Simulation summary

[OFR2] MoFe2Pt3 [P4/mmm, No. 123] (remark: doubtful: it includes the strain energy of another functional's geometry): ΔEf = -0.25 eV per atom
[SOGGA11] ZrWCSi [R3m, No. 160]: ΔEf = -0.48 eV per atom
[PET-MAD-S 1.6 (machine-learned potential)] ordered Nb3As0.75P0.25 [Fm-3, No. 202]: ΔEf = -0.46 eV per atom
[rVV10] CuGaSb [I4mm, No. 107]: ΔEf = 0.19 eV per atom
[HSE06] PbSn2ZnTe4 [P2/m, No. 10] (remark: doubtful: it includes the strain energy of another functional's geometry): ΔEf = -0.28 eV per atom
[PET-OMAD-S+D3(BJ) (machine-learned potential)] Ag2ZnSiSe2Te2 [C2, No. 5]: ΔEf = -0.12 eV per atom
[LDA] NiPdSi2 [P4mm, No. 99]: ΔEf = -0.53 eV per atom
[SevenNet-l3i5 (machine-learned potential)] Ag4In3Sn2Sb [P3m1, No. 156]: ΔEf = 0.00 eV per atom
[r²SCAN+D3(BJ)] YSiTe3 [P-31m, No. 162]: ΔEf = -0.91 eV per atom
[optB86b-vdW] InCdTiCl6 [P312, No. 149] (remark: doubtful: it includes the strain energy of another functional's geometry): ΔEf = -1.41 eV per atom
[r²SCAN+rVV10] SnMoS4 [P2/m, No. 10]: ΔEf = -0.58 eV per atom
[PBEsol] ordered Mg0.5Zn0.5S0.25Te0.75 [R3m, No. 160]: ΔEf = -0.63 eV per atom
[LDA] PbHg5Se6 [C2/m, No. 12] (remark: doubtful: it includes the strain energy of another functional's geometry): ΔEf = -0.21 eV per atom
[LDA] Cs3SF [Pm-3m, No. 221]: ΔEf = -1.99 eV per atom
[HSE06] Fe6IrSi [R-3m, No. 166]: ΔEf = -0.22 eV per atom
[r2SCAN] Ca2PbI6 [P-31m] (remark: doubtful: it includes the strain energy of another functional's geometry): ΔEf = -1.67 eV per atom
[PBEsol] Co4NiVS8 [R3m]: ΔEf = -0.65 eV per atom
[PBEsol] MgCoIr2B [P4/mmm, No. 123]: ΔEf = -0.20 eV per atom
[PBEsol] Pd5AuSn4 [Immm, No. 71]: ΔEf = -0.42 eV per atom
[r2SCAN] VCo3Pd2 [C2/m, No. 12] (remark: doubtful: it includes the strain energy of another functional's geometry): ΔEf = -0.01 eV per atom
[r²SCAN+SOC] ZrPb [Cmcm, No. 63] (remark: doubtful: it includes the strain energy of another functional's geometry): ΔEf = -0.25 eV per atom
[HSE06+D3(BJ)] InTe2 [P63/mmc, No. 194]: ΔEf = -0.11 eV per atom
[SOGGA] MnFe5Ni2 [P42/mmc, No. 131] (remark: doubtful: it includes the strain energy of another functional's geometry): ΔEf = 0.15 eV per atom
[r²SCAN+D3(BJ)] Zr2Br5Cl [Amm2]: ΔEf = -1.85 eV per atom